With r2SCAN, we obtain for the (211) surface of Ti3Sb (space group Pm-3n) a vacuum work function of 3.67 eV.